AlZn₂ (P3̄m1) was studied in LDA, where its E_f equals 0.0 eV atom⁻¹.
Within HSE06, AuBiO₂ (C2/m) is found to have an E_f of -0.6 eV atom⁻¹.
Within PET-MAD-S 1.6 (machine-learned potential), In₅P₂Sb₃ (I4̄m2) is found to have an E_f of -0.2 eV atom⁻¹.
HfN₂Sc₂ (R3̄m) was studied in HSE06+D3(BJ), where its E_f equals -1.7 eV atom⁻¹.
Within PBEsol, Br₆CdRbSc (P312) is found to have an E_f of -1.6 eV atom⁻¹.
Within SOGGA, Cu₃Hf₂In₆La (C2/m) is found to have an E_f of -0.1 eV atom⁻¹.
ScNaSSe (R3m) was studied in LDA, where its E_f equals -1.6 eV atom⁻¹.
Within PBEsol, KSbSe2 (R-3m) is found to have an E_f of -0.7 eV atom⁻¹.
Within PBEsol, AlCu₂InS₄ (I4̄2m) is found to have an E_f of -0.7 eV atom⁻¹.
ClCuS₂ (C222₁) was studied in vdW-DF3-opt2, where its E_f equals -0.4 eV atom⁻¹.
BaSrHf3Se8 (Cm) was studied in HSE06, where its E_f equals -1.7 eV atom⁻¹.
Pb₃PtS₇Te (R3m) was studied in r2SCAN, where its E_f equals -0.3 eV atom⁻¹.
Within PBEsol, HfZrSnSe6 (R3) (remark: doubtful: it includes the strain energy of another functional's geometry) is found to have an E_f of -0.9 eV atom⁻¹.
AgSScSe (Cm) was studied in MACE-MPA-0 (machine-learned potential), where its E_f equals -1.1 eV atom⁻¹.
Within PET-MAD-S 1.6 (machine-learned potential), TaNbVSi6 (P2) is found to have an E_f of -0.5 eV atom⁻¹.
H₂Sr₂Te (I4/mmm) was studied in r2SCAN, where its E_f equals -1.2 eV atom⁻¹.
As₂CoMnSr (F222) was studied in HSE06 (remark: doubtful), where its E_f equals -0.8 eV atom⁻¹.
Within PBEsol, AgCuZr (I4mm) is found to have an E_f of -0.1 eV atom⁻¹.
Within HSE06, AlCu₂InS₂Se₂ (P1) is found to have an E_f of -0.8 eV atom⁻¹.
Within PBEsol, InS₄Tl₇ (P3m1) (remark: doubtful: it relaxed to a cell whose proportions differ from the given one's by over 8%) is found to have an E_f of -0.3 eV atom⁻¹.
Na3AlGa2O6 (C2/m) was studied in PBEsol+D3(BJ) (remark: doubtful: it includes the strain energy of another functional's geometry), where its E_f equals -2.4 eV atom⁻¹.
Within OFR2, HfZr3Au8 (Immm) is found to have an E_f of -0.6 eV atom⁻¹.
Cd₂MgSTe₂ (I4̄m2) was studied in r2SCAN, where its E_f equals -0.8 eV atom⁻¹.
CoPbSn (Ima2) was studied in PBEsol, where its E_f equals 0.1 eV atom⁻¹.